DFT results

TiPd5 [Cmmm] was studied in r2SCAN meta-GGA (remark: metallic, and in good metals electrons carry most of the heat), where its bulk over shear modulus equals 2.68, its longitudinal sound speed equals 5.11 km/s, its transverse sound speed equals 2.55 km/s, its mean sound speed equals 2.86 km/s, its Debye temperature equals 347 K and its minimum lattice thermal conductivity equals 0.94 W/(m K).